DFT results

Si at the Σ9 (114)[1-10] symmetric tilt grain boundary in bcc W, one solute atom per 0.85 nm² by r2SCAN (remark: not checked against measurements) -> E(solute at its as-cleaved free-surface site) − E(solute on a substitutional site in bulk W) -2.78 eV